## In2Ca5P6 in Pbam
r2SCAN results
bulk modulus divided by modulus of rigidity: 1.54
longitudinal wave speed cL: 5.68 km s⁻¹
shear sound velocity: 3.36 km s⁻¹
mean sound speed: 3.72 km s⁻¹
Debye temperature: 387 K
theoretical minimum κL: 0.84 W m-1 K-1

## RhFe4W in F-43m
r2SCAN results
absorption cross section per unit volume of a small sphere in water from 400 to 700 nm: 10 μm²/μm³
absorption cross section per unit volume of a small sphere in water from 700 to 1350 nm: 3.4 μm²/μm³

## Ba2AuZrTe5 in Cmc21
r2SCAN+rVV10 results
barium 5p occupation number per atom: 6.0
centroid of the occupied Ba 5p PDOS (EF = 0): -13.07 eV
gold 5d occupation number per atom: 9.7
centroid of the occupied Au 5d PDOS (EF = 0): -4.35 eV
zirconium 4d occupation number per atom: 2.8
centroid of the occupied Zr 4d PDOS (EF = 0): -2.55 eV

## MoW3Te2Se6 in P-6m2
r2SCAN+rVV10 results
bulk modulus divided by modulus of rigidity: 1.36
longitudinal wave speed cL: 3.33 km s⁻¹
shear sound velocity: 2.03 km s⁻¹
mean sound speed: 2.24 km s⁻¹
Debye temperature: 239 K
theoretical minimum κL: 0.53 W m-1 K-1

## Y3RuIn in Fmmm
r2SCAN results
Re(ε) at 633 nm: -0.94
imaginary dielectric function ε2(633 nm): 19

## FeMnMgO4 in P4122
r2SCAN results
mean local plus induced spin moment per Mn atom: 3.7 μ_B
mean local plus induced spin moment per Fe atom: 4.7 μ_B

## Sn in Fm-3m
r2SCAN results
⟨q_Bader⟩(Sn): 0.00 e

## SrMg2SnGe in I4mm
r2SCAN results
free-carrier plasma frequency: 2.79 eV
RMS Fermi velocity: 5.71 ×10⁵ m/s
ρ·λ: 37.8 ×10⁻¹⁶ Ω m²
lowest plasma frequency ωp: 2.76 eV
maximum Drude plasma frequency: 2.81 eV
ρλ product along the best axis: 35.7 ×10⁻¹⁶ Ω m²

## Ru4CrV5 in P4/mmm
r2SCAN results
C11: 362 GPa
C12: 126 GPa
C13: 142 GPa
C33: 388 GPa
C44: 95.8 GPa
C66: 103 GPa

## Y6Rh2Te3S in C2/m
r2SCAN+rVV10 results
bulk modulus B0: 72 GPa

## Sn2PdRuNb2 in I-42d
r2SCAN results
Ru NQCC (absolute value): 14.0 MHz
max. NQR freq. (Ru): 4.20 MHz
Vzz(Sn): -2.92 ×10²¹ V/m²
quadrupole asymmetry parameter for tin: 0.80

## C12H36AlCl3O6S6 in R-3
HSE06 results
calculated minimum direct energy gap: 5.48 eV
calculated band gap with SOC: 5.44 eV

## PuSc3Li4Se8 in R-3m
r2SCAN results
E_VBM − E_VBM(opposite spin): 0.95 eV
absolute difference between majority- and minority-spin CBM energies: 0.10 eV

## Bi3Ba in Cmcm
r2SCAN+rVV10 results
hyperbolic bandwidth: 0.00 eV
mean imaginary part of the interband dielectric function from 800 to 2500 nm: 30

## SnNpK2S4 in P2/m
r2SCAN+rVV10 shifted to the HSE06 gap results
calculated absorption threshold measured from the band-gap energy: 0.07 eV
absorption threshold for vertical transitions at α = 10 μm⁻¹: 3.18 eV
α_dir(589 nm): 4.0 per μm
theoretical maximum power conversion efficiency of a 0.5 μm thick solar cell from direct absorption: 30.8 %

## Ca2NH in Fd-3m
r2SCAN results
energy spacing of the two uppermost valence bands: 0.00 eV

## SrPdAs in P63/mmc
r2SCAN results
λ_dip (reflectance): 720 nm
reflectivity at the dip wavelength: 31 %

## La2Pd4GeSb3 in P-4m2
r2SCAN results
Vzz(La): 1.47 ×10²¹ V/m²
quadrupole asymmetry parameter for lanthanum: 0.70
La NQCC (absolute value): 7.35 MHz
max. NQR freq. (La): 1.49 MHz
Vzz(Ge): -10.4 ×10²¹ V/m²
quadrupole asymmetry parameter for germanium: 0.00

## W2FeLi4SbO12 in P1
r2SCAN+U shifted to the HSE06 gap results
absorption threshold for vertical transitions at α = 1 μm⁻¹: 3.66 eV
calculated absorption threshold measured from the band-gap energy: 0.33 eV
absorption threshold for vertical transitions at α = 10 μm⁻¹: 4.14 eV
α_dir(589 nm): 0.00 per μm
theoretical maximum power conversion efficiency of a 0.5 μm thick solar cell from direct absorption: 0.8 %

## ilmenite-type MnNiO3 in R-3
r2SCAN+U results
Mn–O nearest-neighbor distance: 1.88 Å
Ni–O nearest-neighbor distance: 1.99 Å

## ZrPa2Se6 in C2/m
r2SCAN+rVV10 results
net magnetization: 0.0 μ_B/atom

## Ga2Yb in P63/mmc
r2SCAN results
product of resistivity and electron mean free path along the least favourable axis: 76.1 ×10⁻¹⁶ Ω m²

## Al3MnNb12 in Pmmm
r2SCAN results
N(EF): 0.98 per eV per atom

## Zn4Au3Cu4 in Immm
r2SCAN results
free-carrier plasma energy without interband screening: 7.22 eV
lowest of the three principal unscreened plasma energies: 6.88 eV
energy of the lowest plasmon mode: 12.53 eV
−Re(ε)/Im(ε) at a wavelength of 633 nm: 0.86
solar absorptance at zero transmittance: 25 %
light transmittance τv of a 10 nm layer: 32 %